the second transition state in the aqueous cleavage of the Si-N bond of Si(CH3)2(NH2)-NHSiH3 (a cluster model of SiCN) by OH⁻ with N(CH3)4⁺, 3 further explicit waters, etchant at 1 mol/L, its parts already together, associative path; at this point: Si-N breaks and H transfer
functional: B3LYP-D4/C-PCM
Si-N distance (bond to the leaving group): 2.131 Å
magnitude of the imaginary frequency: 1072 cm-1

TS2 of the aqueous SiF3-N(CH3)2 + HF + H3O⁺ reaction (Si–N cleavage, cluster model of SiCN), 3 further explicit waters, etchant at 1 mol/L, its parts already together, associative path; at this point: Si-O forms
functional: B3LYP-D4/C-PCM
Si-N distance (bond to the leaving group): 1.940 Å
magnitude of the imaginary frequency: 68 cm-1
Si-O distance (forming bond): 2.813 Å
angle between the forming bond and the bond to the leaving group: 80 degrees

first transition state in the aqueous cleavage of the Si-N bond of Si(OSiH3)2(NH2)-NHSiH3 (a cluster model of silicon oxynitride) by HF with H3PO4, 3 further explicit waters, etchant at 1 mol/L, its parts already together, associative path; at this point: Si-O forms
functional: B3LYP-D4/C-PCM
Si-N distance (bond to the leaving group): 1.688 Å
magnitude of the imaginary frequency: 35 cm-1
Si-O distance (forming bond): 2.481 Å
angle between the forming bond and the bond to the leaving group: 79 degrees

the fifth transition state in the aqueous cleavage of the Si-N bond of Si(NH2)F2-N(SiH3)2 (a cluster model of silicon nitride) by water (helped by NH3), 3 further explicit waters, etchant at 1 mol/L, associative path; at this point: H transfer
functional: B3LYP-D4/C-PCM
Si-N distance (bond to the leaving group): 1.834 Å
magnitude of the imaginary frequency: 455 cm-1

Si(NHSiH3)(NH2)2-NHSiH3 cluster model of silicon nitride at the third transition state of NH3-mediated Si–N bond hydrolysis in water, 3 further explicit waters, etchant at 1 mol/L, associative path; at this point: 2 H transfers
functional: B3LYP-D4/C-PCM
Si-N distance (bond to the leaving group): 1.927 Å
magnitude of the imaginary frequency: 900 cm-1

the first transition state in the aqueous cleavage of the Si-N bond of Si(NH2)F2-NHSiH3 (a cluster model of silicon nitride) by two HF, 3 further explicit waters, etchant at 1 mol/L, its parts already together, associative path; at this point: Si-F forms
functional: B3LYP-D4/C-PCM
Si-N distance (bond to the leaving group): 1.661 Å
magnitude of the imaginary frequency: 50 cm-1
Si-F distance (forming bond): 3.135 Å
angle between the forming bond and the bond to the leaving group: 63 degrees

the second transition state in the aqueous cleavage of the Si-N bond of SiF3-N(SiH3)2 (a cluster model of silicon nitride) by acid hydrolysis with H3O⁺, no further explicit waters, etchant at 1 mol/L, associative path; at this point: Si-N breaks and H transfer
functional: B3LYP-D4/C-PCM
Si-N distance (bond to the leaving group): 3.076 Å
magnitude of the imaginary frequency: 124 cm-1

second intermediate in the aqueous cleavage of the Si-N bond of Si(NH2)(OH)2-NH2 (a cluster model of silicon nitride) by OH⁻ with N(CH3)4⁺, 3 further explicit waters, etchant at 1 mol/L, its parts already together, associative path; at this point: adduct
functional: B3LYP-D4/C-PCM
Si-N distance (bond to the leaving group): 1.726 Å